{"compound": "diamond-cubic Ge", "space_group": "Fd-3m", "system": "Bi on Ge's site next to a vacancy of Ge, at the measured lattice, charge 0, spin 1/2, about Cs symmetry, nucleus: Ge with 4 Ge at 2.45 to 2.48 Å, 2.48 Å from the atom with the most spin, mean of 2 alike", "method": "PBEsol on HSE06 geometries", "remark": "probably depends on the cell's size; sensitive to the k-mesh; rough, as it's sensitive to the k-mesh; the isotropic part lacks core polarization", "isotropic component of the germanium-73 hyperfine tensor [MHz]": -6.27, "⁷³Ge axial hyperfine parameter b (defined by A∥ = a + 2b) [MHz]": -2.11}
{"compound": "rutile GeO2", "space_group": "P42/mnm", "system": "Tc on Ge's site, charge +1, spin 1, about C2h symmetry, nucleus: Ge with 6 O at 1.85 to 1.91 Å, 2.93 Å from the atom with the most spin, mean of 2 alike", "method": "DD-PBE0 on HSE06 geometries", "remark": "the ground state is unsure; the isotropic part lacks core polarization", "isotropic component of the germanium-73 hyperfine tensor [MHz]": -15.9, "⁷³Ge axial hyperfine parameter b (defined by A∥ = a + 2b) [MHz]": -0.51}